Zn3GeAl (P63mc)
functional: PET-OMat-S (machine-learned potential)
energy of formation: 0.09 eV/atom

RhAg2 (I4/mmm)
functional: r2SCAN
energy of formation: 0.20 eV/atom

SrMg2Bi2 (I4/mmm)
functional: SCAN
energy of formation: -0.61 eV/atom

Fr2CdTe2 (Ibam)
functional: r2SCAN+D3(BJ)-ATM
remark: doubtful: it includes the strain energy of another functional's geometry
energy of formation: -1.04 eV/atom

Mg4CdSSe4 (Imm2, #44)
functional: PET-OMAD-S (machine-learned potential)
energy of formation: -1.12 eV/atom

NbVW (P4/nmm)
functional: HSE06
energy of formation: 0.00 eV/atom

Mg2Ge4Te3Se3 (Cm, #8)
functional: TM
remark: doubtful: it includes the strain energy of another functional's geometry
energy of formation: -0.39 eV/atom

V4SiTe8 (F-43m, #216)
functional: optPBE-vdW
energy of formation: -0.26 eV/atom

Pt6MoNb (P-6m2, #187)
functional: PBEsol
energy of formation: -0.47 eV/atom

Al3ZnY2 (P63/mmc, #194)
functional: r2SCAN+D3(BJ)-ATM+SOC
energy of formation: -0.53 eV/atom

MgAl2Se4 (I-4)
functional: HSE06
energy of formation: -1.14 eV/atom

In3As2Sb (P63mc, #186)
functional: r2SCAN
energy of formation: -0.31 eV/atom

PtZrBa2O6 (Fm-3m, #225)
functional: r2SCAN
energy of formation: -2.73 eV/atom

Cu2CdSiSe2Te2 (Fmm2)
functional: BLYP
energy of formation: -0.26 eV/atom

CuLaBaS2Te (Cmcm, #63)
functional: PBEsol
energy of formation: -1.59 eV/atom

InY2Se (R-3m, #166)
functional: PET-MAD-S 1.6 (machine-learned potential)
energy of formation: -1.30 eV/atom

MoV2HfO6 (R3, #146)
functional: HSE06
remark: doubtful: it includes the strain energy of another functional's geometry
energy of formation: -2.74 eV/atom

SrPtP (P-6m2)
functional: HSE06
energy of formation: -1.21 eV/atom

ZrYSb2 (R-3m, #166)
functional: TM
energy of formation: -0.94 eV/atom

Mn4CaSrGe4 (Cmmm, #65)
functional: PET-OMat-S (machine-learned potential)
energy of formation: -0.32 eV/atom

ZnMg5Se2Te4 (P3m1, #156)
functional: PBEsol
energy of formation: -0.86 eV/atom

MgHg2O3 (Pmm2)
functional: SevenNet-l3i5 (machine-learned potential)
energy of formation: -0.96 eV/atom

ReRb2CsO4 (I-4, #82)
functional: PBEsol
energy of formation: -1.67 eV/atom

Ba2ZnO3 (Cmc21)
functional: rSCAN
remark: doubtful: it includes the strain energy of another functional's geometry
energy of formation: -2.43 eV/atom

GaV5 (Cmmm, #65)
functional: optB88-vdW
energy of formation: -0.11 eV/atom

Mo2ZrTe6 (P-31m, #162)
functional: rVV10
energy of formation: -0.26 eV/atom

NbVIr2O8 (Immm)
functional: HSE06
remark: doubtful
energy of formation: -1.74 eV/atom

CsLi3Cl4 (Cmmm)
functional: r2SCAN
energy of formation: -1.92 eV/atom

LiAl2NbO6 (R3)
functional: SevenNet-0+D3(BJ) (machine-learned potential)
energy of formation: -2.77 eV/atom

AuCs3C4N4 (R3c, #161)
functional: PBEsol
energy of formation: -0.15 eV/atom

ZnAu2Sc (Fm-3m, #225)
functional: TM
energy of formation: -0.55 eV/atom

TiCdCu2S4 (I-42m, #121)
functional: rSCAN
remark: doubtful: it includes the strain energy of another functional's geometry
energy of formation: -0.88 eV/atom